Calculations on the (Va$_\text{N}$ + Mg$_\text{Ga}$) complex in wurtzite GaN in P6$_{3}$mc, hexagonal (charge +1, spin 1/2, about Cs symmetry, nucleus: Ga with 4 N at 1.93 to 1.98 Å, 3.06 Å from the atom with the most spin, mean of 2 alike, the lower in isotropic coupling's size of 2 such) with HSE06 (remark: this charge is never the stable one; rough, as it's sensitive to the k-mesh; the isotropic part lacks core polarization) yield a Fermi contact term for ⁶⁹Ga of 21.2 MHz and a dipolar hyperfine coupling T(⁶⁹Ga) (A∥ = A$_{iso}$ + 2T) of 1.75 MHz.
With rev-vdW-DF2, we obtain for an ordered monolayer of the carboxylic acid C11H5F17O2 (R-COOH → RCOO* + H*, R = 1H,1H,2H,2H-perfluorodecyl, H* on a surface anion) on pristine Cu$_{2}$O(111) (2.15 molecules per nm², 2 per cell) (remark: this kind of calculation missed its lab check; such changes were mostly too negative; a non-stoichiometric surface may be more stable; protons moved, so the layer isn't quite the equation's product; includes a rearrangement of the surface) a coating-induced work function change Δφ from the vacuum level shift under flat-band conditions of 0.04 eV.